## amorphous Al2O3 with 7.2 OH per nm², reaction InMe3 → InMe2* + Me* (InMe3 = trimethylindium), 1.11 nm² cell
r2SCAN+rVV10 results
remark: one patch of a glass that a learned potential made; the slab has a lower form
In-O distance at the transition state (a bond that the reaction forms): 3.10 Å
C-Al distance at the transition state (a bond that the reaction forms): 2.52 Å
In-C distance at the transition state (a bond that the reaction breaks): 2.27 Å
lower bound on the transition state's imaginary frequency: 70 cm-1